First-principles data

formula; space group; functional; remark; result
AgY3As2Te2; P-4m2; PBEsol; doubtful: it relaxed to a cell whose proportions differ from the given one's by over 8%; CBM effective mass 0.67 m_e
hexagonal FeTa6P2; P-62m, No. 189; r²SCAN; without LO-TO splitting; highest optical phonon frequency at Γ 359 cm-1